First-principles data

HISS predicts that an Al–vacancy defect pair (Al_Ga–V_N) in α-GaN (M_tot = 1 μ_B at q = +2, M_tot = 0 μ_B at q = +1) (remark: one charge is never the lowest (negative U); the pair isn't bound at some charges) has a mass-weighted displacement ΔQ between the charge states (+2/+1) of 3.40 amu^½ Å and a largest displacement of an atom between the charge states (+2/+1) of 0.21 Å.
HSE06 predicts that an Y–vacancy defect pair (Y_Zr–V_O) in ordered Hf0.5Zr0.5O2 [Pc] (O site, 1 Hf + 2 Zr neighbours at a mean 2.11 Å, net moment 1 μB at charge -2 and 0 μB at charge -3) (remark: one charge is never the lowest (negative U); the pair isn't bound at some charges) has a mass-weighted displacement ΔQ between the charge states (-2/-3) of 3.86 amu^½ Å and a largest displacement of an atom between the charge states (-2/-3) of 0.33 Å.
HSE06 gives a Ca–vacancy defect pair (Ca_Al–V_Al) in wurtzite AlN (M_tot = 2 μ_B at q = +2, M_tot = 1 μ_B at q = +1) (remark: the same atoms are lower as another defect) a mass-weighted displacement ΔQ between the charge states (+2/+1) of 1.39 amu^½ Å and a largest displacement of an atom between the charge states (+2/+1) of 0.16 Å.
HSE06 gives a Sn–vacancy defect pair (Sn_In–V_In) in bixbyite In2O3 [Ia-3] (6-fold O-coordinated In site (mean distance 2.18 Å) and 6-fold O-coordinated In site (mean distance 2.19 Å), total magnetic moment 1 μB for q = -1 and 0 μB for q = -2, metastable configuration for q = -2) (remark: one charge is never the lowest (negative U)) a mass-weighted displacement ΔQ between the charge states (-1/-2) of 2.59 amu^½ Å and a largest displacement of an atom between the charge states (-1/-2) of 0.12 Å.